{"formula": "rhombohedral antimony(0001) grown on pyrochlore lanthanum zirconate (110)", "xc": "r²SCAN+rVV10", "shortest film–substrate distance [angstrom]": 3.18, "interfacial dipole shift [eV]": 0.144}
{"formula": "antimony telluride/gallium telluride van der Waals heterostructure", "xc": "r²SCAN+rVV10", "interlayer binding energy [meV Å⁻²]": 13.2, "interlayer distance [angstrom]": 3.75, "dipole-induced potential step at the interface [eV]": 0.0607}